DFT results

CoNi3Ge4 (R3)
functional: GGA-PBEsol
density: 8.788 g/cm^3
average nearest-neighbor distance: 2.405 Å
cell parameter a: 6.552 Å
lattice parameter c: 8.014 Å
average Ge-site bond length (13 nearest neighbors): 2.661 Å

LiDy4ReCd2 (R-3m)
functional: GGA-PBEsol
density: 9.436 g/cm^3
average nearest-neighbor distance: 2.983 Å
cell parameter a: 5.117 Å
lattice parameter c: 24.86 Å
average Re-site bond length (8 nearest neighbors): 3.009 Å

Ca2As (Fm-3m)
functional: PBE+D3(BJ)
density: 3.126 g/cm^3
average nearest-neighbor distance: 2.991 Å
cell parameter a: 6.907 Å
average As-site bond length (6 nearest neighbors): 2.991 Å

Pt4HfSi3 (Pm)
functional: GGA-PBEsol
density: 13.51 g/cm^3
average nearest-neighbor distance: 2.421 Å
cell parameter a: 5.555 Å
b-axis lattice constant: 3.851 Å
lattice parameter c: 6.020 Å
cell angle beta (conventional cell): 95.33 deg

Mg6SSe4Te (P3m1)
functional: GGA-PBEsol
density: 3.231 g/cm^3
average nearest-neighbor distance: 2.558 Å
cell parameter a: 4.217 Å
lattice parameter c: 20.74 Å
average Mg-site bond length (4 nearest neighbors): 2.588 Å

GeTi3O8 (Pmmm)
functional: r²SCAN
density: 4.671 g/cm^3
average nearest-neighbor distance: 1.931 Å
cell parameter a: 2.932 Å
b-axis lattice constant: 6.450 Å
lattice parameter c: 6.470 Å
average Ge-site bond length (6 nearest neighbors): 1.920 Å

WP (tungsten monophosphide) (P-6m2)
functional: r²SCAN
density: 12.32 g/cm^3
average nearest-neighbor distance: 2.457 Å
cell parameter a: 3.236 Å
lattice parameter c: 3.192 Å
average W-site bond length (6 nearest neighbors): 2.457 Å
measured: WP (Pnma): density = 12.4 g/cm³

HfTiO4 (hafnium titanate) (P-421m)
functional: GGA-PBEsol
density: 7.088 g/cm^3
average nearest-neighbor distance: 1.969 Å
cell parameter a: 4.704 Å
lattice parameter c: 6.149 Å
average Ti-site bond length (6 nearest neighbors): 1.971 Å
measured: HfTiO4 (Pbcn): density = 7.21 g/cm³

Li2ScBiS4 (C2/m)
functional: GGA-PBEsol
density: 4.297 g/cm^3
average nearest-neighbor distance: 2.617 Å
cell parameter a: 12.33 Å
b-axis lattice constant: 3.777 Å
lattice parameter c: 6.674 Å
cell angle beta (conventional cell): 99.90 deg

CsNaSeO4 (P-3m1)
functional: GGA-PBEsol
density: 3.970 g/cm^3
average nearest-neighbor distance: 1.975 Å
cell parameter a: 6.053 Å
lattice parameter c: 7.879 Å
first-shell ⟨d⟩ at the Cs site: 2.747 Å

Ti3VS5Se3 (P3m1)
functional: PBE+D3(BJ)
density: 4.327 g/cm^3
average nearest-neighbor distance: 2.438 Å
cell parameter a: 3.322 Å
lattice parameter c: 23.77 Å
average Ti-site bond length (6 nearest neighbors): 2.464 Å

LaAgOS (lanthanum silver oxysulfide) (P4/nmm)
functional: GGA-PBE
density: 6.448 g/cm^3
average nearest-neighbor distance: 2.537 Å
cell parameter a: 4.087 Å
lattice parameter c: 9.091 Å
average Ag-site bond length (4 nearest neighbors): 2.690 Å
measured: density = 6.3 g/cm³ (directly measured, not from X-ray cell, measured density), a = 4.05, c = 9.039 Å (X-ray diffraction)